Calculated properties

DFT-HSE06 gives melt-quenched amorphous As₀.₄₂S₀.₅₈ (remark: a learned potential made the glass) a calculated E_gap (excl. tail states) of 2.68 eV. r²SCAN+rVV10 predicts that melt-quenched amorphous silicon oxynitride (N/(N+O) = 0.62) (remark: a learned potential made the glass) has a mass density (ρ) of 2.924 g/cm^3, a Young's modulus E of 202 GPa, an average cation coordination number of 4.04, an average bond length d_avg of 1.711 Å and an energy of formation of -1.68 eV/atom. DFT-r2SCAN predicts that melt-quenched amorphous Sn₀.₇₁Ga₀.₁₅In₀.₁₄O₁.₈₆ (remark: a learned potential made the glass) has a DC dielectric constant of 14.1. r²SCAN+rVV10 predicts that melt-quenched amorphous Ge₀.₄As₀.₁Sb₀.₀₅Te₀.₄₅ (remark: a learned potential made the glass) has a mass density (ρ) of 5.481 g/cm^3, a Young's modulus E of 29.5 GPa, a mean coordination of 3.00, an average bond length d_avg of 2.675 Å and an energy of formation of 0.0699 eV/atom. DFT-r2SCAN gives melt-quenched amorphous silicon boron aluminum yttrium oxynitride (B/(Si+B+Al+Y) = 0.13, Al/(Si+B+Al+Y) = 0.08, Y/(Si+B+Al+Y) = 0.08, N/(N+O) = 0.25) (remark: a learned potential made the glass) a DC dielectric constant of 5.80. r²SCAN with HSE06's shift predicts that amorphous Ge35Sb9Se31Te25 (remark: a learned potential made the glass; this method failed a lab check: Tauc gap, between like materials) has a calculated Tauc gap energy ET of 0.734 eV. r²SCAN with HSE06's shift predicts that amorphous H45Si23C20N12 at 2.368 g/cm³ (remark: a learned potential made the glass; this method failed a lab check: refractive index) has a refractive index at 633 nm of 2.272. r²SCAN with HSE06's shift predicts that amorphous Ge43Sb7Se50 (remark: a learned potential made the glass) has a refractive index at 1550 nm of 3.380.